First-principles data

Within PET-OMAD-S (machine-learned potential), 4H-silicon carbide (under biaxial strain of -1.2% in the (0001) plane) is found to have a strain energy per atom of 5.447 meV atom⁻¹ and a mean in-plane stress σ_∥ (positive = tensile) of -7.183 GPa.
C11b Cr2Al (space group I4/mmm) was studied in rVV10, where its N(E) within ~0.2 eV of E_F equals 0.852 states/eV per atom and its avg. Fermi velocity v_F equals 2.760 10⁵ m/s.
tetragonal Ni3Au5 (space group P4mm) was studied in DFT (LDA), where its net magnetization equals 0.10 μB per atom.
Within PBE+U, triclinic V4Pb4O13 (space group P1) is found to have a V/N of 13.2 Å3/atom.
orthorhombic ordered Hf0.75Ti0.25O2 (space group Pmmm) was studied in DFT-PBE (remark: doubtful: it includes the strain energy of another functional's geometry), where its formation energy from the elements equals -3.38 eV/atom.
Within DFT-PBEsol, tetragonal TlGaF4 (space group I-4m2) is found to have a formation energy from the elements of -2.28 eV/atom.
hexagonal SbVS4 (space group P6_3/mmc) (ferromagnetic) was studied in PBE+D3(BJ), where its formation energy from the elements equals -0.43 eV/atom.
PbSnSSe (space group Pmm2) (-0.75% biaxial strain in the (001) plane) was studied in optB86b-vdW, where its strain energy per atom equals 0.984 meV atom⁻¹ and its mean in-plane stress σ_∥ (positive = tensile) equals -0.739 GPa.